First-principles data

Crystal & System & Functional & Remark & (+2/0) charge transition level above the a-Al$_{2}$O$_{3}$ VBM [eV] \\
\hline
complex of one oxygen vacancy and 2 hydrogen atoms near the a-Al$_{2}$O$_{3}$/a-SiO$_{2}$ interface & depth in a-SiO$_{2}$ = 1.7 Å, relative to interface 1 & HISS & one site in one model; the same calculation in HSE06 missed its lab check & 4.40 \\